Calculations on triclinic Ag$_{2}$PHSe$_{4}$ (#1) with r2SCAN + SOC yield a valence spin splitting of 34 meV, a valence spin splitting coefficient α of 0.22 eV Å, a conduction spin splitting of 0.00 meV and a conduction spin splitting coefficient α of 0.15 eV Å. Calculations on tetragonal Mg$_{4}$SrGe$_{3}$ (#123) with DFT-r2SCAN yield an energy of formation of -0.5 eV/atom. With DFT-r2SCAN, we obtain for trigonal Be$_{2}$Tl$_{3}$NaF$_{8}$ (#164) a nearest neighbours (Be–F) of 1.52 Å, a nearest neighbours (Na–F) of 2.31 Å and a nearest neighbours (Tl–F) of 2.60 Å. With r2SCAN+U+rVV10, we obtain for Cu(BF4)2 (C2/m, no. 12) a net moment of 0.1 μB/atom.